Simulation summary

* KAg2SbS3 in P-1, based on the r2SCAN crystal structure: an optimally tuned hybrid with spin-orbit coupling computed direct band gap 3.00 eV
* wüstite (ferrous oxide): r²SCAN+D3 (remark: in its own antiferromagnetic order) net spin moment 0.00 μB/atom